DFT results

## Ba2In5B4N4 in P-6m2
PBEsol results
net magnetization: 0.00 μ_B/atom

## Lu5Ge3 in P6_3/mcm
r2SCAN results
net magnetization: 0.00 μ_B/atom

## Pt2SbTe3 in C2/m
r2SCAN results
net magnetization: 0.00 μ_B/atom

## Au7Cd in I4/mmm
r2SCAN results
net magnetization: 0.00 μ_B/atom

## Pd2AuGa in P4/mbm
r2SCAN results
net magnetization: 0.00 μ_B/atom

## Y3O3TeI in P4/nmm
r2SCAN results
net magnetization: 0.00 μ_B/atom

## Ti7Pd11In2 in Imm2
r2SCAN results
remark: the magnetic order is undecided
net magnetization: 0.08 μ_B/atom

## Nb4CoAl7 in P-3m1
r2SCAN results
net magnetization: 0.00 μ_B/atom

## Sr3Ru2O7 in Ccce
r2SCAN results
remark: the magnetic order is undecided
net magnetization: 0.33 μ_B/atom

## Mn2(SeO3)3(SeO4) in P-3
r2SCAN+U+rVV10 results
net magnetization: 0.00 μ_B/atom

## Cu2GeO3 in P6_3/mmc
HSE06 results
net magnetization: 0.00 μ_B/atom

## Lu12Zr11PO41N in Cm
HSEsol results
net magnetization: 0.00 μ_B/atom

## Ac2AsS in R-3m
r2SCAN results
net magnetization: 0.00 μ_B/atom

## Mg3ScHf8Ti4N16 in I4/mmm
r2SCAN results
net magnetization: 0.00 μ_B/atom

## Al2Cr2WO12 in P-1
r2SCAN results
net magnetization: 0.00 μ_B/atom

## Sr2Cd(PO4)2 in R3
r2SCAN results
net magnetization: 0.00 μ_B/atom

## ScCu4P2 in P4_2/mnm
LDA results
net magnetization: 0.00 μ_B/atom

## RuTa4Te4 in C2/c
r2SCAN results
net magnetization: 0.00 μ_B/atom

## BeB2C2 in I-42d
r2SCAN results
net magnetization: 0.00 μ_B/atom

## V3O in P4/nmm
r2SCAN results
net magnetization: 0.00 μ_B/atom

## SmRu2Ge2 in I4/mmm
r2SCAN results
remark: 4f moments left out
net magnetization: 0.00 μ_B/atom

## GdZr2N3 in P-3m1
r2SCAN results
net magnetization: 0.00 μ_B/atom

## CaNi8Zn11Ge4 in Imm2
r2SCAN+rVV10 results
net magnetization: 0.00 μ_B/atom

## CsLa4Ni9ZnGe10 in I-4m2
r2SCAN results
net magnetization: 0.00 μ_B/atom